Calculated properties

Q: What does HSE06 + SOC give for electrons in Y2Se3 [C2/m]?
A: The peak thermoelectric power factor per relaxation time at 300 K is 10 ×10¹⁰ W/(m K² s), the peak thermoelectric power factor per relaxation time at 600 K is 28 ×10¹⁰ W/(m K² s) and the peak thermoelectric power factor per relaxation time at 900 K is 45 ×10¹⁰ W/(m K² s).

Q: What does r²SCAN + SOC give for conduction electrons in half-Heusler HfPdSn (remark: The undoped crystal's own electrons and holes change the coefficient by 10 μV/K or more up to 10¹⁹ per cm³ at 600 K and up to 10²⁰ at 900 K, and the second set's often at heavier doping and lower temperature too. Those values hang on the gap, and on giving electrons and holes the same relaxation time. HSE06 gives these bands a gap of 0.57 eV)?
A: The peak thermoelectric power factor per relaxation time at 300 K is 13 ×10¹⁰ W/(m K² s), the peak thermoelectric power factor per relaxation time at 600 K is 36 ×10¹⁰ W/(m K² s) and the peak thermoelectric power factor per relaxation time at 900 K is 63 ×10¹⁰ W/(m K² s).

Task: estimate the HSE06 + SOC result for conduction electrons in monoclinic ScGaAl2O6 [C2/c].
Answer: maximum PF/τ at 600 K with a Seebeck coefficient of at least 100 μV/K in magnitude 8.2 ×10¹⁰ W/(m K² s) and maximum PF/τ at 900 K with a Seebeck coefficient of at least 100 μV/K in magnitude 17 ×10¹⁰ W/(m K² s)

Task: estimate the r²SCAN + SOC result for conduction electrons in alpha-NaSbS2.
Answer: peak thermoelectric power factor per relaxation time at 300 K 22 ×10¹⁰ W/(m K² s), peak thermoelectric power factor per relaxation time at 600 K 58 ×10¹⁰ W/(m K² s) and peak thermoelectric power factor per relaxation time at 900 K 92 ×10¹⁰ W/(m K² s)

Task: estimate the HSE06 + SOC result for holes in the valence band of monoclinic CdSbP [C2].
Answer: peak thermoelectric power factor per relaxation time at 300 K 15 ×10¹⁰ W/(m K² s), peak thermoelectric power factor per relaxation time at 600 K 38 ×10¹⁰ W/(m K² s) and peak thermoelectric power factor per relaxation time at 900 K 62 ×10¹⁰ W/(m K² s)

Q: What does r²SCAN + SOC give for electrons in Cu2HgSiTe2S2 [C2] (remark: The undoped crystal's own electrons and holes change the coefficient by 10 μV/K or more up to 10¹⁸ per cm³ at 600 K and up to 10¹⁹ at 900 K, and the second set's often at heavier doping and lower temperature too. Those values hang on the gap, and on giving electrons and holes the same relaxation time. r2SCAN usually makes a gap too narrow. HSE06 gives these bands a gap of 0.96 eV)?
A: The maximum PF/τ at 300 K with a Seebeck coefficient of at least 100 μV/K in magnitude is 2.7 ×10¹⁰ W/(m K² s) and the maximum PF/τ at 600 K with a Seebeck coefficient of at least 100 μV/K in magnitude is 16 ×10¹⁰ W/(m K² s).

Task: estimate the r²SCAN + SOC result for conduction electrons in tetragonal LaZnPO [P4/nmm] (remark: The undoped crystal's own electrons and holes change the coefficient by 10 μV/K or more up to 10¹⁸ per cm³ at 900 K, and the second set's often at heavier doping and lower temperature too. Those values hang on the gap, and on giving electrons and holes the same relaxation time. r2SCAN usually makes a gap too narrow. HSE06 gives these bands a gap of 1.40 eV).
Answer: peak thermoelectric power factor per relaxation time at 300 K 3.1 ×10¹⁰ W/(m K² s), peak thermoelectric power factor per relaxation time at 600 K 8.6 ×10¹⁰ W/(m K² s) and peak thermoelectric power factor per relaxation time at 900 K 15 ×10¹⁰ W/(m K² s)

Task: estimate the HSE06 + SOC result for conduction electrons in cubic double perovskite Pb2MgWO6.
Answer: peak thermoelectric power factor per relaxation time at 300 K 20 ×10¹⁰ W/(m K² s), peak thermoelectric power factor per relaxation time at 600 K 62 ×10¹⁰ W/(m K² s) and peak thermoelectric power factor per relaxation time at 900 K 99 ×10¹⁰ W/(m K² s)